- missing O atom near the interface of SiO2 with 4H-SiC(1-100), 0.4 Å into the amorphous SiO2 from interface 1, at a site bonded to 2 Si: TASK (remark: one site in one model; one charge is only metastable; its rebonding leaves an atom further out short of a bond; involves a charge that breaks a bond of the interface's own; the same calculation in HSE06 missed its lab check) ε(-1/-2) − E_VBM, 4H-SiC 3.08 eV